Calculated properties

Crystal & Space group & System & Functional & Surface energy [J/m2] \\
\hline
MgCa$_{2}$Li$_{4}$Si$_{2}$N$_{6}$ & C2/m & (001) slab, outermost layer Li$_{2}$Si, subsurface N & r2SCAN & 1.3 \\
Al$_{2}$BaTe$_{4}$ & P4/nbm & (100) slab, outermost layer 2 Te, subsurface BaAl$_{2}$ & r2SCAN+rVV10 & 0.3 \\
ZnSm & Pm$\bar{3}$m & (111) slab, outermost layer a half layer of Zn, subsurface Sm & r2SCAN & 1.1 \\
L21 InAu$_{2}$Tm & - & (100) slab, outermost layer a half layer of Au, subsurface TmIn & r2SCAN & 1.2 \\
tetragonal GeP & I4mm & (100) surface, ending in GeP over GeP & r2SCAN & 0.4 \\
MnBa$_{2}$TeO$_{6}$ & Fm$\bar{3}$m & (111) slab, outermost layer a half layer of Mn, subsurface BaO$_{3}$ & r2SCAN+U & 1.1 \\
SnGaMn & I4/mmm & (110) slab, outermost layer a half layer of Mn, subsurface GaSn & r2SCAN & 1.0 \\
Ni$_{5}$O$_{6}$ & C2/m & (10$\bar{1}$) slab, outermost layer Ni$_{5}$O$_{6}$, subsurface Ni$_{5}$O$_{6}$ & r2SCAN & 0.9 \\
Zn$_{2}$Ni$_{4}$Y$_{2}$La & C2/m & (001) slab, outermost layer Y, subsurface Ni & r2SCAN & 1.3 \\
ErNaCl$_{4}$ & P2/c & (010) slab, outermost layer 2 Cl, subsurface Na & r2SCAN+rVV10 & 0.2 \\
Sc5Ir4Si10 & P4/mbm & (110) surface, ending in half a plane of Sc over 2 Si & r2SCAN & 1.5 \\
spinel magnesium gallium oxide & Fd$\bar{3}$m & (110) slab, outermost layer a half layer of Ga, subsurface O & r2SCAN & 1.7 \\